Calculated properties

- β-Si3N4 (P63/m), Si on N's site next to interstitial H, on the N site with 3 Si neighbours at a mean 1.74 Å, net spin 1 μB at charge -1 and 0 μB at charge -2, in a metastable form at charge -1: r2SCAN + one-dimensional multiphonon theory with HSE06 coupling (remark: one charge is never the lowest (negative U); the pair isn't bound at some charges; from an extrapolated curve; other routes probably dominate; such values missed their lab check badly, and real capture can be far faster) hole capture cross section by direct multiphonon emission at room temperature for the defect in charge state -2 1.7e-20 cm²
- 3C-SiC, Fe atom occupying a Si lattice site, μ_tot(q = +1) = 3 μB, μ_tot(q = 0) = 4 μB: HSE06 + one-dimensional multiphonon theory (remark: from an extrapolated curve; other routes probably dominate; such values missed their lab check badly, and real capture can be far faster) direct multiphonon electron capture cross-section at room temperature, charge state +1 3.4e-22 cm², direct multiphonon electron capture cross-section at 150 K, charge state +1 2.9e-22 cm², direct multiphonon electron capture cross-section at 450 K, charge state +1 8.4e-22 cm², electron trapping coefficient at room temperature via direct multiphonon emission, trap charge state +1 prior to capture 7e-15 cm³/s, apparent activation energy for thermally activated electron capture, from σ_n(T) near 300 K, capture at charge +1 0.04 eV
- Si-I, Sn-Te pair (Sn_{Si}–Te_{Si}), μ_tot(q = +1) = 1 μB, μ_tot(q = 0) = 0 μB: HISS + one-dimensional multiphonon theory with HSE06 coupling (remark: depends on the cell's size; other routes probably dominate; such values missed their lab check badly, and real capture can be far faster) direct multiphonon electron capture cross-section at room temperature, charge state +1 5e-15 cm²
- wurtzite AlN, Os atom occupying an Al lattice site, μ_tot(q = -1) = 2 μB, μ_tot(q = -2) = 3 μB: r2SCAN + one-dimensional multiphonon theory with HSE06 coupling (remark: the carrier changes its orbital on the way; one vibration describes it poorly; such values missed their lab check badly, and real capture can be far faster) direct multiphonon electron capture cross-section at room temperature, charge state -1 4.9e-17 cm²
- rutile TiO2, Ru atom occupying a Ti lattice site, μ_tot(q = +2) = 2 μB, μ_tot(q = +1) = 3 μB: r2SCAN + one-dimensional multiphonon theory with HSE06 coupling (remark: depends on the cell's size; the host also self-traps holes; from an extrapolated curve; such values missed their lab check badly, and real capture can be far faster) hole capture cross section by direct multiphonon emission at room temperature for the defect in charge state +1 6.6e-16 cm²
- theta-Al2O3 (C2/m), Hf atom occupying an Al lattice site, aluminum site having 6 oxygen neighbours, mean distance 1.93 Å, excess of spin-up over spin-down worth 0 μB at charge +1 and 1 μB at charge 0: DD-r2SCAN + one-dimensional multiphonon theory with HSE06 coupling (remark: near or past the s-wave limit, so it only shows fast capture; such values missed their lab check badly, and real capture can be far faster) direct multiphonon electron capture cross-section at room temperature, charge state +1 3.9e-13 cm²
- HfO2 (Pca21), Al on Hf's site, net spin 1 μB at charge 0 and 0 μB at charge -1: r2SCAN + one-dimensional multiphonon theory with HSE06 coupling (remark: the same atoms are lower as another defect; from an extrapolated curve; near or past the s-wave limit, so it only shows fast capture; such values missed their lab check badly, and real capture can be far faster) hole capture cross section by direct multiphonon emission at room temperature for the defect in charge state -1 7.1e-15 cm²